Calculated properties

[r2SCAN+rVV10] Cu2O(100) with 5.6 bridging OH per nm² (a model of copper's native oxide), carrying the product of RuCp2 → C10H9Ru* + H* (by C-H scission, and then H2O leaves to the gas, taking the surface's OH with it), H2 adsorbed, 1.43 nm² supercell (remark: the precursor's own reaction is doubtful): adsorption-induced dipole moment per cell, positive if its positive end points away from the surface = 0.00 e Å, zero-point correction to the adsorption energy, ΔE_ZPE = 0.05 eV, entropy of adsorption in the harmonic approximation at 250 °C and 1 bar = -68 J/(mol K)